First-principles data

GLLB-SC gives wurtzite ZnO in P63mc (+2.4% biaxial strain in the (0001) plane) an electron effective mass of 0.23 electron masses. In the lab, unstrained ZnO (wurtzite, P63mc) shows an electron mass of 0.28 m_e (isotropic).